Calculated properties

When trigonal CdNa2STe (space group P3m1) is calculated with HSE06, the theoretical minimum direct energy gap is 2.266 eV.